Simulation summary

LAK on r²SCAN geometries run on amorphous InGaZnO4, O atom (bonded to 2 Ga and 1 Zn; 2.46 Å from the defect) at interstitial H (charge -1; as H on metal; nearest metals Zn at 1.6 Å, Ga at 1.9 Å, Zn at 2.7 Å, Zn at 3.0 Å and Zn at 3.6 Å) (remark: such values missed their lab check; a learned potential made the glass; usually not the lowest form at this charge) finished: quadrupole coupling C_Q of ¹⁷O = 3.29 MHz
HSE06 on r²SCAN geometries run on amorphous In-Ga mixed oxide with a molar In-to-Ga ratio of 3:1, O atom (bonded to 3 In and 1 Ga at 1.85 to 2.57 Å), defect-free, quenched sample 4 (remark: such values missed their lab check; a learned potential made the glass) finished: quadrupole coupling C_Q of ¹⁷O = 2.67 MHz
r²SCAN run on amorphous multicomponent oxide with In, Ga and Zn cations in a mole ratio of 5:1:3, O atom (bonded to 4 In at 2.11 to 2.38 Å), defect-free, quenched sample 2 (remark: such values missed their lab check; a learned potential made the glass) finished: quadrupole coupling C_Q of ¹⁷O = 3.05 MHz, field-gradient asymmetry η = 0.45
r²SCAN run on amorphous multicomponent oxide with In, Ga and Zn cations in a mole ratio of 4:1:1, O atom (bonded to 3 In at 2.05 to 2.11 Å), defect-free, quenched sample 3 (remark: such values missed their lab check; a learned potential made the glass) finished: quadrupole coupling C_Q of ¹⁷O = 4.67 MHz, field-gradient asymmetry η = 0.62